Computed values

DFT-r2SCAN gives Au substituting for Si at the Σ5 (210)[001] symmetric tilt grain boundary in diamond-cubic Si (substituting on the most open Si site, charge 0, one solute atom per 0.99 nm²) (remark: not checked against measurements) a segregation energy relative to a substitutional site in bulk Si (negative = favorable segregation) of -0.37 eV.